Simulation summary

[r2SCAN+rVV10] dimerized Ge(100) (2×1) fully covered by OH/H pairs, one per dimer, with the OH groups in line along one side of the row, Ti atom (in C9H21O3Ti; bonded to 3 O, and to O of the surface) of the adsorbed product of the step O-H* + Ti(OiPr)4 → O-Ti(OiPr)3* + iPrOH, adsorption density 0.78 nm⁻² (remark: the product may have lower forms): smallest bond length d(Ti–O) = 1.79 Å, d_max(Ti–O) = 1.84 Å, interatomic distance of the Ti-O bond (adsorbate to substrate) = 1.81 Å, z − z(top heavy atom of the adsorbate-free surface) = 1.5 Å
[r2SCAN+rVV10] hydroxylated anatase TiO2(001) slab with 4.7 terminally bound OH per nm² of surface, surface Ti atom (bonded to 6 O; 1.4 Å below the adsorbate-free surface's top heavy atom) beside intact adsorbed Si(nPr)(OMe)3, adsorption density 0.78 nm⁻² (remark: the real surface's full reconstruction is left out): smallest bond length d(Ti–O) = 1.80 Å, d_max(Ti–O) = 2.17 Å